When Hᵢ⁰ in Zn₅CdS₆ (space group R3) (24-atom host supercell) is calculated with hybrid DFT (HSE06), the calculated widest gap near the Fermi level is 1.470 eV, the calculated gap between filled and empty levels is 1.208 eV, the net spin moment of the cell is 1 μB and the largest spin moment on one atom is 0.174 μB.